Calculations on a neutral H interstitial in Na2H (space group P-3m1) (27-atom cell, H-rich) with LDA yield a formation energy of -0.22 eV.